DFT results

[r2SCAN+rVV10] K2BiBS4 (P21/m): net magnetic moment μ = 0.00 μB/atom